At the TPSS level, GaBN2 (space group P-4m2, No. 115) shows an average volume per atom of 8.5 Å^3/atom. According to MS1, MgCaBa (space group I4mm, No. 107) has an average volume per atom of 42.7 Å^3/atom.